Calculated properties

Ga6AuCa [P4/mmm] by DFT (r2SCAN) → electronic DOS in a window of about ±0.2 eV centered on the Fermi energy 0.245 states/eV per atom
FeV3Nb2 [R-3m], +1.5% (0001) biaxial strain by SevenNet-l3i5 (machine-learned potential) → elastic strain energy 4.181 meV per atom, mean in-plane stress (negative in compression) 3.046 GPa
CoSc4 [I4/m], +0.5% (100) biaxial strain by DFT (r2SCAN) → electronic DOS in a window of about ±0.2 eV centered on the Fermi energy 1.101 states/eV per atom, elastic strain energy 0.237 meV per atom, mean in-plane stress (negative in compression) 0.343 GPa
ordered In0.5Ga0.25Al0.25As0.75P0.25 [Cm], ε_biax = +2% in the (001) plane, all other strains zero by MACE-MPA-0+D3(BJ) (machine-learned potential) → minimum optical phonon frequency ω_min at the Γ point (imaginary modes negative) 55.04 cm-1